1. monoclinic SrSn3S4 [Pm], point defect H_i: r2SCAN+rVV10 with HSE06 band edges transition level above valence band (+1/-1) 0.53 eV, transition level below conduction band (+1/-1) 0.55 eV
2. rhombohedral LiTaF6 (lithium hexafluorotantalate) [R-3], (11-26) surface, terminated by a half-occupied layer of F over F, a half-occupied layer of F and LiTa, from the bulk band edges: HSE06 ionization potential 12.13 eV